First-principles data

With RPBE, we obtain for a 2-atom Pt cluster on Ru(0001), with a full layer of H in fcc hollows (lowest form found, including any reaction with the surface) (remark: the same calculation in r2SCAN+rVV10 missed its lab check; it reacts with the surface, and a lower structure may well be missing) an E_b/n relative to isolated adatoms (positive = attractive) of 0.59 eV, a formation energy per atom with respect to bulk metal of 0.49 eV and a cluster binding energy per atom with respect to atoms in vacuum (> 0 if bound) of 4.34 eV.